DFT results

When a (111) slab of HfPt5Be [P4/mmm] is calculated with DFT-r2SCAN, the workfunction is 4.9 eV. When AgMg2GaS4 [I-42m] is calculated with DFT-r2SCAN, the volumetric mass density is 3.33 g/cm3, the decomposition energy ΔEd (compound minus competing phases) is 12 meV per atom and the energy of cohesion is 3.76 eV/atom. When the (11-20) surface of Ga15Al16Ge2As31 [R3m] is calculated with DFT-r2SCAN, the surface energy is 1.0 J m-2. When Ag12Cu4SbBr15 [Fmm2] is calculated with DFT-r2SCAN, the mean atomic volume is 28 Å³/atom.